Computed values

Crystal  Space group  Theory  Magnetic moment [μ_B/atom]
AsBrSe  P21/m, no. 11  vdW-DF-cx  0.00
alpha-SSn  -  r2SCAN+rVV10  0.00